Calculated properties

| Compound | Symmetry | System | Method | Remark | Maximum zone-center phonon frequency (no LO-TO splitting) [cm^-1] | experimental value |
|---|---|---|---|---|---|---|
| CoNi2IrAl4 | Pmmm | - | HSE06 | without LO-TO splitting | 441 | - |
| CuTlSSe | I2_12_12_1 | - | PBEsol | without LO-TO splitting | 294 | - |
| pyrite-type SnO2 | Pa-3 | shear strain of +2.25% between the [110] and [001] directions | PET-MAD-S 1.6 (machine-learned potential) | without LO-TO splitting | 664 | unstrained SnO2 (rutile, P42/mnm): highest zone-centre phonon = 782 cm⁻¹ (single crystal, B2g) |
| MgZn2S3 | I-4m2 | at 1 GPa | PBEsol | without LO-TO splitting | 393 | - |
| TiMo2Al9 | Fmmm | - | HSE06 | without LO-TO splitting | 415 | - |
| CaPdAg4 | F-43m | - | SevenNet-l3i5 (machine-learned potential) | without LO-TO splitting | 236 | - |
| Pt5Pb3 | Cmmm | - | PBEsol | without LO-TO splitting | 149 | - |
| ordered Sn0.125Ge0.75Si0.125 | I-4 | - | SevenNet-0 (machine-learned potential) | without LO-TO splitting | 300 | - |